When the (010) facet of InCuMgTe3 (Cm) (8.9 Å film) is calculated with DFT (PBEsol), the surface energy γ is 0.34 J/m2.
When the point defect V_Rh^{×} in Rh2MoZr3 (P4/mmm) (24-atom cell, from the pure elements) is calculated with HSE06 hybrid DFT (remark: doubtful: it includes the strain energy of another functional's geometry), the energy of formation is 3.11 eV.
We ran r2SCAN meta-GGA on the point defect Sr_i^{×} in CrSrLiF6 (P312) (27-atom cell) (remark: doubtful: two programs disagree under PBEsol) and found that its largest single-site spin moment (m_max) is 3.740 μ_B.
When the point defect Sn_Ga in Ga2Se5 (I4/m) (1 in 8) is calculated with MACE-MPA-0 (machine-learned potential), the substitutional energy is 0.49 eV.